r2SCAN ΔSCF on r2SCAN+rVV10 geometries gives a C atom (bonded to H and 2 C; C-C 1.37 to 1.44 Å) of intact adsorbed pyrrole on dehydrated a-SiO<sub>2</sub> (strained, exposed Si sites, 1.4 free OH nm⁻²) (at a coverage of 0.69/nm²) (remark: not checked against measurements; one small patch, and a learned potential made the glass; the surface is metastable, as it has a lower form; less sure, as electrons probably drifted into a level that the hole pulls down) a core-level C 1s binding-energy shift (relative to C bonded to H and 2 C in gaseous pyrrole) of 1.69 eV and a final-state (screening) part of the C 1s shift (relative to C bonded to H and 2 C in gaseous pyrrole) of -1.08 eV.